DFT results

At the DFT-PBEsol level, AlCu3 in P-6m2, #187 (using the NiCu3 cell parameters) shows a resistivity from phonons at 300 K (in the basal plane) of 2.758 μΩ cm, a resistivity from phonons at 300 K (along c) of 2.160 μΩ cm and an electrons' mean free path at 300 K of 37.19 nm. According to PBE0@PBE, RbTlO2 in R-3m, #166 has a calculated band gap of 2.73 eV. At the DFT (LDA) level, antifluorite Mg2Sn in Fm-3m (at 1 GPa) shows a density of states within about 0.2 eV of the Fermi level of 0.068 states/eV per atom. According to DFT-PBEsol, LiC in Immm, #71 ((001) in-plane biaxial strain of +1.6%) has a shear modulus (Hill average) of 28.74 GPa, a Young's modulus (Hill average) of 69.45 GPa, an energy relative to the unstrained cell of 2.090 meV/atom, a mean in-plane stress, positive in tension of 1.941 GPa and a Poisson's ratio (Hill average) of 0.208.